Simulation summary

Formula	Symmetry	Functional	Result
ordered Ta0.5Nb1.5PdSi2	Cm, #8	DFT-r2SCAN	DOS near EF (about ±0.2 eV) 0.287 states/eV per atom
Hf3Mn3Ru4Ir2	P4/mmm	r²SCAN+rVV10	formation energy per atom -0.60 eV/atom